DD-PBE0 on HSE06 geometries run on diamond cubic Si in Fd-3m, B on Si's site next to interstitial C, charge 0, spin 1/2, about C2v symmetry, nucleus: Si with 4 Si at 2.34 to 2.36 Å, 3.37 Å from the atom with the most spin, mean of 4 alike (remark: the isotropic part lacks core polarization) finished: isotropic HFCC of ²⁹Si = -29.0 MHz, axial component b of the ²⁹Si hyperfine tensor (A∥ = a + 2b) = -2.94 MHz